Calculated properties

According to PET-MAD-S 1.6 (machine-learned potential), neutral V(Ag) (5-fold site) in Ba₂MgAg₃Sn₄ (P4̄m2) (supercell size: 30 atoms, reference: pure elements) has an energy of formation of 0.66 eV.
According to PBEsol, neutral Ru(Rh) (next to 2 Pt, 4 Rh and 6 Ru) in Ru₅Rh₄Pt (Pm) (supercell size: 40 atoms, reference: pure elements) has an energy of formation of -0.10 eV.
According to PBEsol, neutral V(Ge) (5-fold site) in Ca₂Cu₄AlGe₃ (P4̄m2) (supercell size: 30 atoms, reference: pure elements) has an energy of formation of 2.30 eV.
According to SevenNet-l3i5 (machine-learned potential), neutral Ni(In) in NiAu₂In (P4/mmm) (supercell size: 32 atoms, reference: pure elements) has an energy of formation of 1.05 eV.
According to r2SCAN, neutral Mgᵢ in SrMgPd₅P₂ (P4/mmm) (supercell size: 36 atoms, reference: pure elements) has an energy of formation of 2.56 eV.
According to LDA, neutral Se(Sn) (site 2 of 2) in CdSn₃Se₄ (R3̄m) (supercell size: 32 atoms, reference: pure elements) (remark: doubtful: it includes the strain energy of another functional's geometry) has an energy of formation of 1.99 eV.
According to rev-vdW-DF2, neutral V(Ti) (site 1 of 2) in Ti₃C₂O (C2/m) (supercell size: 36 atoms, reference: pure elements) (remark: doubtful: it includes the strain energy of another functional's geometry) has an energy of formation of 4.82 eV.
At the SevenNet-0 (machine-learned potential) level, a neutral Zr-on-Hf antisite in HfZrAuAg (P4mm) (32-atom cell, from the pure elements) shows an energy of formation of 0.16 eV.
According to r2SCAN+SOC, neutral V(La) in La₃Y₅S₈ (R3̄m) (supercell size: 32 atoms, reference: pure elements) (remark: doubtful: it includes the strain energy of another functional's geometry) has an energy of formation of 1.59 eV.
At the r2SCAN+SOC level, a neutral Zn vacancy in AgZn2GaO4 (I-42m) (32-atom cell, from the pure elements) (remark: doubtful: it includes the strain energy of another functional's geometry) shows an energy of formation of 5.00 eV.
According to HSE06, neutral V(Ir) (6-fold site) in Y₃Ir₇B₂ (C2/m) (supercell size: 36 atoms, reference: pure elements) (remark: doubtful: it includes the strain energy of another functional's geometry) has an energy of formation of 2.62 eV.
According to HSE06, a neutral H interstitial in Ir3PtAl4 (P4/mmm) (32-atom cell, from the pure elements) (remark: doubtful: it includes the strain energy of another functional's geometry) has an energy of formation of 1.33 eV.
At the LDA level, a neutral Pb vacancy (site 2 of 2) in MgPb4S5 (Immm) (30-atom cell, from the pure elements) (remark: doubtful: it includes the strain energy of another functional's geometry) shows an energy of formation of 2.50 eV.
According to HSE06, neutral N(P) in In₅NP₄ (I4̄) (supercell size: 30 atoms, reference: pure elements) (remark: doubtful: it includes the strain energy of another functional's geometry) has an energy of formation of 1.69 eV.
According to MACE-MPA-0 (machine-learned potential), a neutral C-on-N antisite (site 2 of 2) in Hf7TiC6N2 (Cm) (32-atom cell, from the pure elements) has an energy of formation of 1.83 eV.
At the PBEsol level, neutral V(P) in W₂Fe₃P (P6₃/mmc) (supercell size: 36 atoms, reference: pure elements) shows an energy of formation of 3.74 eV.
At the SevenNet-0 (machine-learned potential) level, neutral Seᵢ in Ca₅MnSe₆ (C2/m) (supercell size: 36 atoms, reference: pure elements) shows an energy of formation of 1.28 eV.
At the r2SCAN+D3(BJ) level, neutral V(Ge) (site 3 of 3) in ScGe₃ (Cmcm) (Sc-rich limit, 32-atom supercell) (remark: doubtful: it includes the strain energy of another functional's geometry) shows an energy of formation of 0.86 eV.
At the LDA level, neutral V(Bi) in ScPb₂BiO₆ (P2₁/c) (supercell size: 40 atoms, reference: pure elements) (remark: doubtful: it includes the strain energy of another functional's geometry) shows an energy of formation of 5.68 eV.
At the r2SCAN level, neutral Y(Sc) (site 1 of 2) in YSc₇N₈ (Fm3̄m) (supercell size: 32 atoms, reference: pure elements) shows an energy of formation of 0.85 eV.
At the PET-OMat-S (machine-learned potential) level, a neutral S-on-B antisite in CuBSSe (I212121) (32-atom cell, from the pure elements) shows an energy of formation of 2.76 eV.
At the r2SCAN level, neutral V(Ti) (site 2 of 3) in LiTi₃O₆ (R3) (supercell size: 40 atoms, reference: pure elements) shows an energy of formation of 2.97 eV.
According to PBEsol, neutral Snᵢ in Cu₆SnO₈ (Fm3̄m) (supercell size: 30 atoms, reference: pure elements) has an energy of formation of 0.77 eV.
According to r2SCAN, a neutral Rh-on-Ir antisite in Ca2IrRh3 (R-3m) (24-atom cell, from the pure elements) has an energy of formation of 0.14 eV.
According to HSE06, a neutral As-on-Ga antisite (next to 2 As and 2 P) in Ga3PAs2 (C2221) (24-atom cell, from the pure elements) (remark: doubtful: it includes the strain energy of another functional's geometry) has an energy of formation of 2.77 eV.
At the GAM level, neutral V(Al) in W₅AlN₆ (P3m1) (supercell size: 48 atoms, reference: pure elements) (remark: doubtful: it includes the strain energy of another functional's geometry) shows an energy of formation of 2.61 eV.
According to LDA, neutral V(Si) (site 6 of 6) in Si₃GeSn₂ (P3m1) (supercell size: 36 atoms, reference: pure elements) (remark: doubtful: it includes the strain energy of another functional's geometry) has an energy of formation of 1.87 eV.
According to LDA, a neutral Se vacancy (site 4 of 4) in Hf3ZrS2Se6 (P1) (36-atom cell, from the pure elements) (remark: doubtful: it includes the strain energy of another functional's geometry) has an energy of formation of 3.02 eV.
According to PET-OMat-S+D3(BJ) (machine-learned potential), neutral V(As) (site 5 of 5) in In₈P₃As₅ (R3m) (supercell size: 48 atoms, reference: pure elements) has an energy of formation of 2.00 eV.
At the PET-OMat-S (machine-learned potential) level, neutral V(Al) (6-fold site) in Y₃PdAl₅ (P31m) (supercell size: 27 atoms, reference: pure elements) shows an energy of formation of 2.18 eV.
According to r2SCAN+D3(BJ), neutral V(Se) (site 4 of 4) in Hf₂TaS₂Se₄ (P3m1) (supercell size: 36 atoms, reference: pure elements) has an energy of formation of 2.28 eV.
According to MACE-MPA-0 (machine-learned potential), neutral Pᵢ in Ga₆NP₅ (C222) (supercell size: 24 atoms, reference: pure elements) has an energy of formation of 1.14 eV.